MgZnSe2 (space group P3m1), gallium-on-zinc substitution, sublattice concentration 1/9 by PBEsol -> substitutional energy 1.0 eV
Hf3VN4 (space group Cmmm), boron-on-nitrogen substitution (next to 5 Hf and 1 V), sublattice concentration 1/16 by PBEsol (remark: doubtful) -> substitutional energy 2.3 eV